Simulation summary

Sr₂CP₂ClBr (space group Cm, No. 8) / DFT-HSE06 / lowest zone-center optical phonon frequency (negative if imaginary): 44.54 cm-1
PtBr₃I (space group C2/m, No. 12) / PET-OMAD-S+D3(BJ) (machine-learned potential) / B0: 36 GPa
SnPS₃ (space group R3̄, No. 148), uniaxial [112̄0] strain of -3%, laterally clamped / r2SCAN+rVV10 / average nearest-neighbor distance: 2.193 Å / smallest first-neighbour distance of phosphorus: 2.019 Å / longest P–X distance (X = first-shell neighbor): 2.213 Å
YCuSe2 (space group C2/m) / PET-OMAD-S (machine-learned potential) / G_VRH: 25.75 GPa / VRH-averaged elastic modulus E: 66.73 GPa / Poisson's ratio (Voigt–Reuss–Hill average): 0.296 / aggregate compressional wave velocity VP: 3.916 km/s / polycrystalline transverse sound velocity: 2.108 km/s / ΘD (elastic): 249.2 K
SnSi₂Ge₃ (space group P3m1, No. 156), (0001) in-plane biaxial strain of -1% / PET-OMat-S (machine-learned potential) / strain energy: 2.123 meV atom⁻¹ / average in-plane stress (σxx + σyy)/2 (tensile > 0): -1.394 GPa
BaPd2P4 (space group I4/mmm) / DFT-HSE06 / lowest zone-center optical phonon frequency (negative if imaginary): 73.89 cm-1
RhGe2 (space group I4/mcm) / MS-B86bl / formation energy per atom: -0.4 eV atom⁻¹
Al₄Ru₅W (space group P4/mmm, No. 123) / DFT-PBEsol / atomic volume: 13 Å3/atom
CuBaBSe₃ (space group C2/m, No. 12), P = 6 GPa / DD-RSH-CAM / calculated energy gap: 1.6 eV
Pt₄La₄SbP₃ (space group Imm2, No. 44) / MACE-MPA-0 (machine-learned potential) (remark: without LO-TO splitting) / highest phonon wavenumber at q = 0 (without LO–TO splitting): 324 cm-1
CsBrF₂ (space group R3̄m, No. 166), (0001) in-plane biaxial strain of -0.75% / DFT-HSE06 / calculated direct gap Eg,dir: 4.897 eV
MgNiSc2 (space group P4/mmm) / DFT-PBEsol / calculated energy gap: 0.0 eV
ScK₂F₅ (space group P4/mmm, No. 123) / PET-MAD-S 1.6 (machine-learned potential) / elastic stiffness c44: 1.17 GPa / Poisson's ratio (Voigt–Reuss–Hill average): 0.352
Sn7C3 (space group Imm2) / DFT-HSE06 / electronic DOS in a window of about ±0.2 eV centered on the Fermi energy: 0.193 states/eV per atom
Nb6RhAu (space group Pm-3) / DFT-HSE06 / lowest zone-center optical phonon frequency (negative if imaginary): 58.92 cm-1
Zn₄MgSeTe₄ (space group R3m, No. 160), P = 2 GPa / DFT-r2SCAN / lattice parameter a: 4.249 Å / length of lattice vector c: 52.37 Å / density: 5.324 g/cm^3 / average nearest-neighbor distance: 2.574 Å / smallest first-neighbour distance of tellurium: 2.607 Å / longest Te–X distance (X = first-shell neighbor): 2.754 Å